Calculated properties

Compound; Space group; System; Functional; Remark; Result
CaTiN2; Pmmn, no. 59; (100) surface plane, 5.4 Å film; HISS; -; calculated energy band gap 2.86 eV
InGa3Se4; -; point defect V_In^{×} in a sheet, 32-atom cell, from the pure elements; r²SCAN+rVV10; doubtful: it includes the strain energy of another functional's geometry; formation energy E_f 2.79 eV